Simulation summary

crystal; case; functional; remark; result
the reaction OCHC(O)O* → CHC(O)O* + O* on Cu(111); -; harmonic transition-state theory on optB88-vdW//rev-vdW-DF2; the same calculation in rev-vdW-DF2 missed its lab check on barriers; "log10 of the forward rate constant in s⁻¹ (200 °C) -7.2; log10 of the forward rate constant in s⁻¹ (300 °C) -3.9; log10 of the forward rate constant in s⁻¹ (400 °C) -1.6; log10 of the backward rate constant in s⁻¹ (300 °C, per site at unit coverages) 5.8"
unsupported (011) nanosheet comprising 4 cationic layers of orthorhombic Pca21-Hf0.5Zr0.5O2; c-axis polarization, plane-by-plane Hf/Zr alternation, 1 extra F⁻ on the + surface and as many F in place of O on the − surface per 37 Å² cell; r2SCAN+rVV10; "not checked against measurements; the k-mesh can miss a band edge"; "ionisation energy (polarization's positive face) 8.39 eV; ionisation energy (polarization's negative face) 6.52 eV; electron affinity (polarization's positive face) 4.09 eV; electron affinity (polarization's negative face) 2.22 eV; calculated band gap (counting any surface states) 4.31 eV"